DFT results

| Compound | Case | Method | Remark | Result |
|---|---|---|---|---|
| an isolated pair of neutral C and Ba atoms | lowest electronic state found, relative to the separate atoms | scalar-relativistic MP2 | not checked against measurements | pair potential V(r) at r = 0.45 Å 943.9 eV; pair potential V(r) at r = 0.5 Å 701.8 eV; pair potential V(r) at r = 0.6 Å 404.2 eV; pair potential V(r) at r = 0.7 Å 246.9 eV; pair potential V(r) at r = 0.8 Å 157.2 eV; pair potential V(r) at r = 0.9 Å 101.0 eV |
| single gas-phase pair of neutral Sr and Cd atoms | lowest electronic state found, relative to the separated-atom limit | scalar-relativistic ωB97M-V | not checked against measurements | pair potential V(r) at r = 3.5 Å 0.023 eV |